| Crystal | Symmetry | Functional | Result |
|---|---|---|---|
| CaIn<sub>2</sub>La<sub>2</sub>Ni<sub>4</sub> | C2/m | DFT (r2SCAN) | worst-axis ρ<sub>0λ</sub> 27.9 ×10⁻¹⁶ Ω m² |
| BaAgAuBi2 | P21/m | r2SCAN+rVV10 | average Bader volume of Ba 28.6 Å3; average Bader volume of Ag 24.8 Å3; average Bader volume of Au 25.9 Å3; average Bader volume of Bi 31.7 Å3 |
| Cs<sub>2</sub>CmF<sub>6</sub> | P-3m1 | DFT (r2SCAN) | shortest Cm–F bond length 2.15 angstrom; distance between the nearest cesium and fluorine atoms 3.06 angstrom |
| Sc5O | C2/c | DFT (r2SCAN) | PDOS(E<sub>F</sub>) of scandium 3d orbitals per eV per atom of Sc 0.91; PDOS(E<sub>F</sub>) of oxygen 2p orbitals per eV per atom of O 0.034 |